DFT results

With PBEsol on rescaled r²SCAN geometries, we obtain for an additional H atom in a-Ru70Ta30 (gas-phase H2 in equilibrium with the half-filled most stable site, ideal-gas approximation, mean over simulation cells) (remark: the same calculation in r2SCAN missed its lab check on diffusion barriers; a learned potential made the glass) a decimal logarithm of the gas-phase pressure in bar at 25 °C of -7.6, a decimal logarithm of the gas-phase pressure in bar at 100 °C of -4.8 and a decimal logarithm of the gas-phase pressure in bar at 400 °C of 0.3.
Calculations on the aqueous cleavage of the Si-B bond of SiH2(OH)-BH3⁻ (a cluster model of boron-doped silicon) by OH⁻ with N(CH3)4⁺ (3 more waters included explicitly, 1 mol dm⁻³ etchant with its components already associated, proceeds directly with no adduct) with B3LYP-D4/C-PCM (remark: this method missed its lab check) yield a Gibbs energy change at 25 °C on going from the structure at the foot of the ωB97M-V barrier to the one at its top of 133.6 kJ mol⁻¹.
With LAK + Landauer transport, we obtain for Ti substituting for Co at the Σ9 (221)[1-10] symmetric tilt grain boundary in fluorite CoSi2 (0.79 solute atoms per nm²) (remark: the same calculation in r2SCAN missed its lab check on pure metals' clean boundaries; may not be converged) a solute-induced increase in specific grain boundary resistance of 0.38 fΩ m², an AR of 2.43 fΩ m², a mean reflection coefficient for electrons of 66.2 % and a ballistic Landauer conductance per unit area of 0.2722 ×10¹⁵ S/m².
With DFT (r2SCAN), we obtain for a Ga atom (bonded to 4 O; 3.09 Å from the defect) at an O vacancy (charge +2; the missing O was bonded to 3 Ga; nearest metals Ga at 2.3 Å, Ga at 2.4 Å, Ga at 2.7 Å, Zn at 2.9 Å and Ga at 3.1 Å) in a-Ga-Zn-O (cation ratio Ga:Zn = 2:1) (remark: not checked against measurements; a learned potential made the glass; includes a lasting rearrangement of the glass; without the cell's charged background, about 0.2 eV higher per unit of positive charge; with the core hole its sign may differ) a Ga 1s binding energy shift without final-state effects, relative to the Ga average in the defect-free film of -0.23 eV and a defect-induced initial-state shift in the Ga 1s binding energy of the same atom of 0.19 eV.